Simulation summary

Within WC, rock-salt strontium oxide is found to have a calculated widest gap near the Fermi level of 3.163 eV and a calculated gap between filled and empty levels of 3.163 eV. In the lab, it shows a band gap of 5.8 eV.

A two-dimensional (2D) nanosheet of SiAs (silicon arsenide) was studied in r2SCAN+D3(BJ), where its ionization potential equals 5.58 eV.